Calculated properties

1. purple plague (No. 225), V_Au–Cl complex, relative to the defect-free crystal, Cl adjacent to 8 Al, HCl as Cl source and H₂ as by-product, pure Au as reservoir for the removed Au: PBEsol on rescaled r2SCAN geometries (remark: not checked against measurements; it has a very soft mode at the vacancy, so its vibrations are rough) solution energy including r2SCAN zero-point energy 3.40 eV
2. tantalum hemicarbide (No. 164), interstitial Co: RPBE on r2SCAN geometries (remark: not checked against measurements) E_sol(Co) vs. bulk Co 3.85 eV
3. amorphous SiOCN with 11% H (modelled as Si40O40N18C10H14), one H2 molecule, at one cell's lowest site, centred 2.95 Å from the nearest atom of the undisturbed glass, closest contact H to H 2.84 Å: rev-vdW-DF2 on r2SCAN+rVV10 geometries (remark: not checked against measurements; the glass is a bond-switching model) incorporation energy relative to the isolated gas species (negative if bound) -0.16 eV
4. Si₃₆O₇₅H₆ model of amorphous SiO₂ with a 1:6 OH-to-Si ratio, one N2 molecule, lowest-energy solute site in one amorphous cell, centred 3.21 Å from the nearest atom of the solute-free host, minimum solute–host separation r(N–O) = 3.01 Å: r2SCAN+rVV10 (remark: not checked against measurements; the glass is a bond-switching model) incorporation energy relative to the isolated gas species (negative if bound) -0.29 eV, zero-point vibrational energy (ZPVE) correction to the solution energy 0.02 eV
5. OSG (SiCOH) with one methyl group per Si atom (modeled as Si₂₂C₂₂O₃₃H₆₆), one N2 molecule, lowest-energy solute site in one amorphous cell, centred 2.39 Å from the nearest atom of the solute-free host, minimum solute–host separation r(N–H) = 2.76 Å: rev-vdW-DF2 on r2SCAN+rVV10 geometries (remark: not checked against measurements; the glass is a bond-switching model) incorporation energy relative to the isolated gas species (negative if bound) -0.19 eV
6. IrSi (Pnma), interstitial C, most stable site, C next to 3 Ir and 2 Si, C taken from CH4 with release of H2: RPBE on rescaled r2SCAN geometries (remark: not checked against measurements) solution energy without ZPE correction 3.80 eV, solution energy including r2SCAN zero-point energy 3.26 eV
7. titanium (No. 194), interstitial B, most favorable site, B 6-fold coordinated to Ti, μ_B referenced to B₂H₆ consumed and H₂ formed: RPBE on rescaled r2SCAN geometries (remark: the same calculation in r2SCAN missed its lab check on heats of solution) solution energy without ZPE correction -0.19 eV, solution energy including r2SCAN zero-point energy -0.51 eV
8. trinickel silicide (No. 221), interstitial F, F absorbed from F₂ gas into its preferred site, coordinated to 1 Si and 3 Ni: RPBE on rescaled r2SCAN geometries (remark: not checked against measurements) solution energy without ZPE correction 1.90 eV, solution energy including r2SCAN zero-point energy 1.95 eV
9. platinum dialuminide (No. 225), interstitial Cl, most stable configuration, Cl chemical potential from HCl (reactant) and H₂ (product): PBEsol on rescaled r2SCAN geometries (remark: not checked against measurements; a lower, broken-up form of the interstitial isn't counted) solution energy without ZPE correction 3.01 eV, solution energy including r2SCAN zero-point energy 2.99 eV
10. densified form of amorphous SiO₂, one CH4 molecule, lowest-energy solute site in one amorphous cell, centred 2.84 Å from the nearest atom of the solute-free host, minimum solute–host separation r(H–O) = 2.25 Å: r2SCAN+rVV10 (remark: not checked against measurements; the glass is a bond-switching model) incorporation energy relative to the isolated gas species (negative if bound) 0.11 eV, zero-point vibrational energy (ZPVE) correction to the solution energy 0.11 eV
11. tantalum carbide (No. 225), interstitial Ru: optB86b-vdW on r2SCAN geometries (remark: not checked against measurements) E_sol(Ru) vs. bulk Ru 8.95 eV
12. nickel monoaluminide (No. 221), Ge incorporated on the Ni sublattice: optB86b-vdW on r2SCAN geometries (remark: not checked against measurements) E_sol(Ge), μ_Ge = E_bulk(Ge), μ_Ni = E_bulk(Ni) 2.36 eV
13. interstitial Nb in amorphous Ru₅₀Ta₅₀, optimized from starting points in the largest free-volume pockets, avg. over sites: RPBE on r2SCAN geometries (remark: not checked against measurements; a learned potential made the glass) insertion energy relative to bulk Nb 0.68 eV
14. iridium (No. 225), interstitial He, ground-state configuration, He in 4-fold Ir coordination, gaseous He as reservoir: DFT (r2SCAN) (remark: not checked against measurements) solution energy without ZPE correction 6.65 eV, heat of solution with zero-point correction 6.76 eV
15. phosphosilicate glass with one P to eight Si (modelled as Si32P4O74), one He atom, at one cell's lowest site, centred 2.97 Å from the nearest atom of the undisturbed glass, closest contact He to O 2.98 Å: r2SCAN on r2SCAN+rVV10 geometries (remark: not checked against measurements; the glass is a bond-switching model) incorporation energy relative to the isolated gas species (negative if bound) 0.00 eV
16. one Al interstitial in hydrogenated amorphous silicon carbide, a-SiC:H, at 42% H, +3 charge state, Fermi level at the middle of the gap, averaged over supercells using the most stable site in each: DFT (r2SCAN) (remark: not checked against measurements; the glass is a bond-switching model) insertion energy relative to bulk Al 5.49 eV, E_sol vs. isolated Al atom 1.90 eV
17. tantalum disilicide (No. 180), Au incorporated on the Si sublattice, rich limits from the elemental reference phases or the onset of spontaneous vacancy formation, neglecting secondary compound phases: DFT (r2SCAN) (remark: not checked against measurements) solution energy of Au under Ta-rich conditions, relative to bulk Au 0.84 eV, solution energy of Au under Si-rich conditions, relative to bulk Au 1.53 eV
18. silver (No. 225), interstitial O, lowest-energy site, O coordinated by 6 Ag, relative to gas-phase O₂: RPBE on rescaled r2SCAN geometries (remark: the same calculation in r2SCAN missed its lab check on heats of solution) solution energy without ZPE correction 0.50 eV, solution energy including r2SCAN zero-point energy 0.51 eV
19. interstitial Ge in a-SiN:H with 20 at.% H, total cell charge 0, mean over cells of the lowest-energy site: HSE06 on r2SCAN geometries (remark: not checked against measurements; the glass is a bond-switching model; the guest binds to a flaw of the glass in some cells) E_sol vs. isolated Ge atom -2.18 eV
20. zirconium (No. 194), Cu substitutional: PBEsol on r2SCAN geometries (remark: not checked against measurements) E_sol(Cu) vs. bulk Cu 0.42 eV
21. interstitial Cu in amorphous Si₂N₂O, -1 charge state, Fermi level at the middle of the gap, averaged over supercells using the most stable site in each: DD-PBE0 on r2SCAN geometries (remark: not checked against measurements; a learned potential made the glass; the guest binds to a flaw of the glass in some cells) E_sol vs. isolated Cu atom -0.98 eV
22. rhodium silicide (No. 62), interstitial B, most stable configuration, B chemical potential from B₂H₆ (reactant) and H₂ (product): PBEsol on rescaled r2SCAN geometries (remark: not checked against measurements) solution energy without ZPE correction 1.45 eV, solution energy including r2SCAN zero-point energy 1.10 eV
23. low-density amorphous SiO₂ with a single Mg interstitial, +1 charge state, Fermi level at the middle of the gap, averaged over supercells using the most stable site in each: HSE06 on r2SCAN geometries (remark: not checked against measurements; the glass is a bond-switching model) E_sol vs. isolated Mg atom -0.91 eV
24. AlTi₂C (No. 194), V_Ti–O complex, O with 3 Ti neighbors, one Al vacates its site to form the antisite Al_Ti, incl. vacancy formation, μ_O from the H₂O/H₂ couple, μ_Ti from pure Ti: RPBE on rescaled r2SCAN geometries (remark: not checked against measurements) solution energy without ZPE correction 2.59 eV, solution energy including r2SCAN zero-point energy 2.37 eV